First-principles data

r2SCAN meta-GGA predicts that the (110) surface of tetragonal GeS2 (space group I-42d) (7.9 Å film) (remark: doubtful: it includes the strain energy of another functional's geometry) has a surface energy σ of 0.59 J m-2.
DFT (PBEsol) gives the (11-20) surface of InBAs2 (space group P3m1, #156) (5.6 Å film) a surface energy σ of 0.28 J m-2.
r2SCAN meta-GGA predicts that the (1 0 0) surface of TaNbN2 (space group Imm2, #44) (7.4 Å film) (remark: doubtful: it includes the strain energy of another functional's geometry) has a surface energy σ of 3.26 J m-2.
DFT (PBE) gives the (11-20) surface of Si2CGe (space group P3m1, #156) (3.4 Å film) (remark: doubtful: it includes the strain energy of another functional's geometry) a surface energy σ of 0.31 J m-2.
DFT (PBEsol) gives the (0 1 0) surface of TiVSi4 (space group Amm2, #38) (6.9 Å film) a surface energy σ of 2.02 J m-2.
PET-OMat-S (machine-learned potential) predicts that the (100) surface of Nb2S5 (space group C2) (11.7 Å film) has a surface energy σ of 0.12 J m-2.
r2SCAN meta-GGA predicts that the (11-20) surface of SrAlSnH (space group P3m1, #156) (6.7 Å film) has a surface energy σ of 0.83 J m-2.
DFT-LDA gives the (100) surface of Li2LuCl5 (space group I4/m) (4.0 Å film) a surface energy σ of 0.67 J m-2.
PET-OMat-S (machine-learned potential) predicts that the (001) surface of EuTe (space group Fm-3m) (12.7 Å film) has a surface energy σ of 0.30 J m-2.
DFT (PBEsol) gives the (0 0 1) surface of Ni3Al4 (space group C2/m, #12) (9.1 Å film) (remark: doubtful: it includes the strain energy of another functional's geometry) a surface energy σ of 1.62 J m-2.
DFT-LDA gives the (010) surface of GeSnO4 (space group Cmmm) (10.0 Å film) (remark: doubtful: it includes the strain energy of another functional's geometry) a surface energy σ of 1.41 J m-2.
DFT (PBEsol) predicts that the (0 1 0) surface of TaNb (space group Cmmm, #65) (9.3 Å film) has a surface energy σ of 2.44 J m-2.
DFT (PBE) predicts that the (1 0 0) surface of NbMo (space group Cmmm, #65) (8.1 Å film) has a surface energy σ of 2.97 J m-2.
DFT (PBEsol) gives the (0 1 0) surface of Sc3AlN4 (space group C2/m, #12) (4.6 Å film) a surface energy σ of 3.09 J m-2.
r2SCAN+rVV10 predicts that the (0 1 0) surface of TiSi (space group Cmmm, #65) (16.8 Å film) has a surface energy σ of 1.43 J m-2.
PET-OMat-S (machine-learned potential) predicts that the (11-20) surface of Ta2GaC MAX phase (7.7 Å film) has a surface energy σ of 2.49 J m-2.
DFT (PBEsol) predicts that the (1 1 0) surface of CsRb3 (space group Fm-3m, #225) (16.0 Å film) has a surface energy σ of 0.09 J m-2.
MACE-MPA-0 (machine-learned potential) predicts that the (1 0 1) surface of C16 Zr2Fe (6.3 Å film) has a surface energy σ of 1.80 J m-2.
revPBE predicts that the (1 1 0) surface of FeCoO2 (space group P4/mmm, #123) (4.2 Å film) (remark: not the ground state; doubtful: it includes the strain energy of another functional's geometry) has a surface energy σ of 0.31 J m-2.
PBE+U predicts that the (1 0 0) surface of Sr2HfTiO6 (space group I4/m, #87) (11.3 Å film) (remark: doubtful: it includes the strain energy of another functional's geometry) has a surface energy σ of 1.19 J m-2.
DFT (PBEsol) predicts that the (0 1 0) surface of TaNbB2 (space group Amm2, #38) (6.5 Å film) has a surface energy σ of 4.33 J m-2.
DFT-LDA gives the (0001) surface of dhcp Al (space group P63/mmc) (7.1 Å film) a surface energy σ of 0.94 J m-2. As measured, Al (phase not stated) has a mean surface energy of 1.08 J/m² (at melting point).
PET-OMat-S (machine-learned potential) predicts that the (1 0 0) surface of Ta2NbAl9 (space group C2/m, #12) (20.4 Å film) has a surface energy σ of 1.62 J m-2.
r2SCAN meta-GGA predicts that the (11-20) surface of α-AgGaO2 (space group R-3m, #166) (7.5 Å film) has a surface energy σ of 1.15 J m-2.